DFT results

| Crystal | Functional | Remark | Vacancy-mediated migration barrier of substitutional Ta on Cu sites, as an Ta–vacancy pair [eV] |
|---|---|---|---|
| intragranular diffusion of Ta in bulk Cu | r²SCAN | this method missed its lab check | 0.77 |